{"formula": "Ga(H2PO2)(H2O)5²⁺ (aq)", "case": "octahedral, singlet, ligand bound by 1 O; ligand, in any protonation state: hypophosphite", "xc": "ωB97M-V/SMD//B3LYP-D4 with no outer waters", "Ga–O(ligand) WBI": 0.53, "smallest Wiberg bond order among the Ga–OH2 bonds": 0.38, "WBI_max(Ga–OH₂)": 0.42}
{"formula": "the reaction AlBr* → Al* + Br* on Al-terminated Al3Ta(110)", "xc": "rev-vdW-DF2", "remark": "this method puts whole depositions too far uphill; the surface itself rearranges", "energy of reaction with all species adsorbed separately [eV]": -0.30}
{"formula": "atomic H adsorbed on 4H-SiC(0001), with one OH on each top Si atom", "case": "coverage 1.02 per nm²", "xc": "HSE06-D3//r²SCAN+rVV10", "remark": "not checked against measurements; an idealized termination", "adsorption energy, defined as E(adsorbate/surface) − E(surface) − E(free adsorbate) [eV]": -0.02, "adsorption energy relative to ½ H2 [eV]": 2.24}
{"formula": "InGaZnO4", "sg": "#10", "case": "Zn-Li pair (Zn_Ga–Li_Zn), with its cations ordered, in its lowest form at each charge", "xc": "HSE06", "remark": "not checked against measurements", "(0/-) defect level above the top of the valence band [eV]": 0.69, "pressure coefficient of ε(0/-1) − EV [meV/GPa]": -29, "pressure coefficient of the depth of the (0/-1) charge transition level below the conduction band edge [meV/GPa]": 52}
{"formula": "InGaZnO4:Lu (R3m) at a doping concentration of 7.7×10²⁰ cm⁻³ (6.25% of Zn replaced)", "case": "crystal with Ga and Zn in separate layers, periodic array of neutral dopants, at the undoped r2SCAN lattice, no spin-orbit coupling", "xc": "r2SCAN", "remark": "the same calculation in HSE06 missed its lab check", "calculated change in Eg with doping (host-like valence edge to host-like conduction edge) [eV]": 0.071}
{"formula": "HfCpNCl2 adsorbed on Hf/N-terminated HfN(100)", "xc": "rev-vdW-DF2", "remark": "the program warned about an electronic state", "d_min(Hf–N), adsorbate Hf to surface N [Å]": 2.28, "nearest-neighbour distance from adsorbate Hf to surface Hf [Å]": 3.05, "d_min(C–Hf), adsorbate C to surface Hf [Å]": 2.80, "d_min(Cl–Hf), adsorbate Cl to surface Hf [Å]": 2.52, "d_min(N–Hf), adsorbate N to surface Hf [Å]": 1.94, "max. Hf-C bond length (adsorbate) [Å]": 2.65}
{"formula": "gas-phase ion-pair formation e⁻ + Ge(NHMe)(NEtMe) → Ge(NHMe)⁻ + NEtMe⁺ (rearranged) + e⁻", "xc": "r²SCAN-D4//ωB97X-D3(BJ)", "remark": "not checked against measurements; a ground state's spin is unsure", "minimum energy thermochemically required for the reaction at 0 K [eV]": 7.83}
{"formula": "Ru (0001), bare", "case": "reaction Ru(tmm)(CO)3 → Ru(tmm)(CO)2* + CO* (Ru(tmm)(CO)3 = tricarbonyl(trimethylenemethane)ruthenium) at a full inhibitor layer of hexanethiol (bound by HexSH → C6H13S* + ½ H2; 5.7 per nm²), less one molecule per cell,, 1.57 nm² cell", "xc": "optB88-vdW//r²SCAN+rVV10", "remark": "not checked against measurements; the inhibitors move aside, over an unknown barrier; the top may be a constrained point on the way into the layer", "apparent activation energy relative to the separated reactants [eV]": 0.64, "change in transition-state energy due to the inhibitor (inhibited − uninhibited, most favorable site on each) [eV]": 3.79}